[G0W0@ωB97X-D3(BJ)//ωB97X-D3(BJ)] gaseous ZnEt2(PMe3), name: diethyl(trimethylphosphine)zinc (remark: not checked against measurements): binding energy of occupied level 2 counted down from the HOMO, degenerate levels counted once = 8.3 eV, binding energy of occupied level 3 counted down from the HOMO, degenerate levels counted once = 10.8 eV, binding energy of occupied level 4 counted down from the HOMO, degenerate levels counted once = 11.5 eV, binding energy of occupied level 5 counted down from the HOMO, degenerate levels counted once = 11.9 eV, binding energy of occupied level 6 counted down from the HOMO, degenerate levels counted once = 12.3 eV, binding energy of occupied level 7 counted down from the HOMO, degenerate levels counted once = 13.7 eV
[G0W0@ωB97X-D3(BJ)//ωB97X-D3(BJ)] gaseous GaMeCl2, name: dichloro(methyl)gallium (remark: not checked against measurements): binding energy of occupied level 2 counted down from the HOMO, degenerate levels counted once = 11.7 eV, binding energy of occupied level 3 counted down from the HOMO, degenerate levels counted once = 12.3 eV, binding energy of occupied level 4 counted down from the HOMO, degenerate levels counted once = 12.7 eV, binding energy of occupied level 5 counted down from the HOMO, degenerate levels counted once = 12.9 eV, binding energy of occupied level 6 counted down from the HOMO, degenerate levels counted once = 15.0 eV, binding energy of occupied level 7 counted down from the HOMO, degenerate levels counted once = 15.6 eV